Simulation summary

At the PBEsol level, randomly placed Ir atoms on Ni sites in NiSi in Pnma (3.1 per 100 lattice sites, or 6% of the Ni sites) shows a typical nearest-neighbour Ir–Ir separation of 4.14 Å, a typical separation of Ir from its nearest Ni neighbour of 2.69 Å, a typical separation of Ir from its nearest Si neighbour of 2.34 Å, a typical nearest-neighbour Ni–Ni separation of 2.66 Å, a typical separation of Ni from its nearest Si neighbour of 2.27 Å and a typical nearest-neighbour Si–Si separation of 2.64 Å.